compound, case, method, product Ge–Si distance for the shorter of the two bonds formed in the reaction [Å], r(Ge-Si) of the longer of the two newly formed bonds in the final state [Å]
clean Si(001) 2×1, "reaction GeH2(g) → GeH2* (addition to dangling bonds; the Ge atom bridges the two sites) at the two atoms of one dimer (bare Si and bare Si), 2.36 nm² surface cell", r2SCAN+rVV10, 2.38, 2.38